DFT results

With DFT (r2SCAN), we obtain for cubic Ag3PSe4 (space group P-43n, No. 218) a bandgap pressure coefficient αP of 20.6 meV/GPa, a calculated bandgap volume deformation potential αV of -1.06 eV, a calculated direct band gap deformation potential ∂Eg,dir/∂ln V of -1.06 eV and a bulk modulus −V(∂P/∂V) of 51.7 GPa.